{"formula": "ReTe2", "sg": "R3m", "xc": "RPBE", "D(E) averaged from about 0.2 eV below to about 0.2 eV above EF [states/eV per atom]": 0.794, "average vF [10⁵ m/s]": 2.551}
{"formula": "CuInAl", "sg": "F-43m", "xc": "DFT-PBEsol", "D(E) averaged from about 0.2 eV below to about 0.2 eV above EF [states/eV per atom]": 0.300, "average vF [10⁵ m/s]": 11.93}
{"formula": "NbWVS6", "case": "sheet", "xc": "DFT-PBE", "D(E) averaged from about 0.2 eV below to about 0.2 eV above EF [states/eV per atom]": 0.421}
{"formula": "CdSnSb2", "sg": "P3m1", "case": "+3% uniaxial strain along [0001]", "xc": "PW91", "D(E) averaged from about 0.2 eV below to about 0.2 eV above EF [states/eV per atom]": 0.294}
{"formula": "HfZrNb2N4", "sg": "Pmm2", "xc": "DFT-PBEsol", "D(E) averaged from about 0.2 eV below to about 0.2 eV above EF [states/eV per atom]": 0.426}
{"formula": "ordered W0.25Mo0.75S3", "case": "2D sheet", "xc": "DFT-PBEsol", "D(E) averaged from about 0.2 eV below to about 0.2 eV above EF [states/eV per atom]": 0.349}
{"formula": "NbMo3", "sg": "P2/m", "xc": "DFT (LDA)", "D(E) averaged from about 0.2 eV below to about 0.2 eV above EF [states/eV per atom]": 0.501, "average vF [10⁵ m/s]": 6.970}
{"formula": "hexagonal close-packed tantalum", "xc": "DFT-PBE", "D(E) averaged from about 0.2 eV below to about 0.2 eV above EF [states/eV per atom]": 1.302, "ΔE vs. BCC [meV atom⁻¹]": 275.6}
{"formula": "SrHg2Si2", "sg": "Imm2", "case": "+1.2% biaxial strain in the (001) plane", "xc": "DFT-PBE", "D(E) averaged from about 0.2 eV below to about 0.2 eV above EF [states/eV per atom]": 0.322, "strain energy Es [meV atom⁻¹]": 1.803, "average in-plane stress (tensile positive) [GPa]": 0.984}
{"formula": "V2O2Se", "sg": "I4/mmm", "xc": "DFT-PBEsol", "D(E) averaged from about 0.2 eV below to about 0.2 eV above EF [states/eV per atom]": 0.488, "spin polarization ratio near the Fermi energy [%]": 50.10, "highest spin moment of any atom [μ_B]": 1.733}
{"formula": "YAg2", "sg": "I4/mmm", "case": "+0.75% shear strain between [110] and [001]", "xc": "AM05", "D(E) averaged from about 0.2 eV below to about 0.2 eV above EF [states/eV per atom]": 0.428, "average vF [10⁵ m/s]": 5.576}
{"formula": "LuYOsMg", "sg": "F-43m", "case": "+1.6% uniaxial strain along [110]", "xc": "revPBE", "D(E) averaged from about 0.2 eV below to about 0.2 eV above EF [states/eV per atom]": 0.599, "average vF [10⁵ m/s]": 4.549}
{"formula": "YbSi", "sg": "Cmcm", "case": "+3% biaxial strain in the (100) plane, other dimensions held", "xc": "DFT-PBEsol", "D(E) averaged from about 0.2 eV below to about 0.2 eV above EF [states/eV per atom]": 1.949, "average vF [10⁵ m/s]": 1.145}
{"formula": "KNaVF6", "sg": "F-43m", "xc": "DFT-PBEsol", "D(E) averaged from about 0.2 eV below to about 0.2 eV above EF [states/eV per atom]": 0.818, "spin polarization ratio near the Fermi energy [%]": 100, "highest spin moment of any atom [μ_B]": 0.953}
{"formula": "Li3Au", "sg": "Fm-3m", "xc": "vdW-DF2", "D(E) averaged from about 0.2 eV below to about 0.2 eV above EF [states/eV per atom]": 0.334, "average vF [10⁵ m/s]": 7.268, "isotropic shear modulus μ (Hill approximation) [GPa]": 12.97, "isotropic Young's modulus in the Voigt–Reuss–Hill (VRH) scheme [GPa]": 34.85, "single-crystal elastic constant C11 [GPa]": 42.36, "single-crystal elastic constant C12 [GPa]": 34.36}
{"formula": "MoCSi", "sg": "I4mm", "xc": "DFT (LDA)", "D(E) averaged from about 0.2 eV below to about 0.2 eV above EF [states/eV per atom]": 0.633, "average vF [10⁵ m/s]": 4.615}
{"formula": "β-NbRu", "xc": "PW91", "D(E) averaged from about 0.2 eV below to about 0.2 eV above EF [states/eV per atom]": 1.537, "average vF [10⁵ m/s]": 3.439}
{"formula": "antiperovskite Sc3BPb", "xc": "DFT-PBEsol", "D(E) averaged from about 0.2 eV below to about 0.2 eV above EF [states/eV per atom]": 0.278}
{"formula": "Ti7Nb2", "sg": "P-6m2", "xc": "optB86b-vdW", "D(E) averaged from about 0.2 eV below to about 0.2 eV above EF [states/eV per atom]": 1.316}
{"formula": "CsCl-type ScRu", "xc": "DFT-r2SCAN", "D(E) averaged from about 0.2 eV below to about 0.2 eV above EF [states/eV per atom]": 0.791, "average vF [10⁵ m/s]": 5.914}
{"formula": "GeGa2Se2Te2", "sg": "I-4m2", "xc": "DFT (LDA)", "D(E) averaged from about 0.2 eV below to about 0.2 eV above EF [states/eV per atom]": 0.410}
{"formula": "chromium ditelluride", "case": "2D sheet", "xc": "DFT-PBEsol", "remark": "not the ground state", "D(E) averaged from about 0.2 eV below to about 0.2 eV above EF [states/eV per atom]": 0.632, "spin polarization ratio near the Fermi energy [%]": 70.86, "highest spin moment of any atom [μ_B]": 2.599}
{"formula": "ZrW2TiSi4", "sg": "Pmm2", "case": "-0.5% biaxial strain in the (100) plane", "xc": "DFT (LDA)", "D(E) averaged from about 0.2 eV below to about 0.2 eV above EF [states/eV per atom]": 0.431, "strain energy Es [meV atom⁻¹]": 0.884, "average in-plane stress (tensile positive) [GPa]": -1.754}
{"formula": "CrMnSb2", "sg": "P-3m1", "xc": "DFT-PBE", "D(E) averaged from about 0.2 eV below to about 0.2 eV above EF [states/eV per atom]": 0.575, "average vF [10⁵ m/s]": 4.449, "spin polarization ratio near the Fermi energy [%]": 10.43, "highest spin moment of any atom [μ_B]": 2.971}